DFT results

[r²SCAN+rVV10] V3NbTe8 (Cm, no. 8): sizes of spin moments (with spin-orbit coupling, V) = 1.69 μB
[r²SCAN] Ca2PN3 (Cmce, no. 64): bulk over shear modulus = 1.70, longitudinal sound speed = 8.29 km/s, transverse sound speed = 4.76 km/s, mean sound speed = 5.29 km/s, Debye temperature = 678 K, minimum lattice thermal conductivity = 1.8 W/(m K)
[r²SCAN] RuU3Na4N8 (R-3m, no. 166): hole mass (in the ab plane) = 1.2 m_e, hole mass (along c) = 2.2 m_e
[r²SCAN+rVV10] (H3O)Br·H2O (P21/c, no. 14): shear modulus = 7.1 GPa, Young's modulus = 18.7 GPa, Poisson ratio = 0.32, density = 2.29 g/cm³, hydrostatic bulk modulus = 16.4 GPa, universal anisotropy index = 0.61 [experiment: density 2.11 g/cm³ (solid, 258 K)]
[r²SCAN+U] RhGaCuO4 (P4122, no. 91) (remark: Some of its fitted couplings may be false, so none of these values can be relied on): Curie Weiss temperature = 19 K
[r²SCAN] Al2Zn5Au5 (R-3m, no. 166): colour CIELAB (L*) = 89, colour CIELAB (a*) = 0.00, colour CIELAB (b*) = 0.00, colour CIELAB (C*) = 0.00
[r²SCAN+U] CaCoSnO4 (Imma): sizes of spin moments (with spin-orbit coupling, Co) = 2.63 μB
[HSE] HP-V2O9P2: calculated band gap = 3.60 eV